DFT results

Q: What does DFT (r2SCAN) give for AuRh2Mg3Y3 in P-62m?
A: The nearest neighbours (Mg–Au) is 2.74 Å, the nearest neighbours (Mg–Rh) is 2.82 Å and the nearest neighbours (Y–Rh) is 3.00 Å.

Q: What does DFT (r2SCAN) give for Ni3Mn in Pmmm?
A: The nearest neighbours (Ni–Ni) is 2.42 Å and the nearest neighbours (Mn–Ni) is 2.53 Å.

Q: What does DFT (r2SCAN) give for CsGdSe2O8 in P-3?
A: The nearest neighbours (Se–O) is 1.62 Å, the nearest neighbours (Gd–O) is 2.28 Å and the nearest neighbours (Cs–O) is 3.29 Å.

Q: What does DFT (r2SCAN) give for FeMn5Ti6 in Immm?
A: The nearest neighbours (Ti–Fe) is 2.59 Å and the nearest neighbours (Ti–Mn) is 2.60 Å.